Simulation summary

r2SCAN+rVV10 run on Br1 O4 Y3 [Cmcm, No. 63] finished: computed smallest direct gap = 4.92 eV
r2SCAN+U run on dipotassium hexafluorotitanate (K2TiF6) [P-3m1, No. 164] finished: computed smallest direct gap = 5.57 eV
HSE06 run on Si3H3OBr7·H2O [P1, No. 1] finished: computed smallest direct gap = 5.31 eV
HSE06 run on Ba6V2W2O17 [R-3m] finished: computed smallest direct gap = 4.89 eV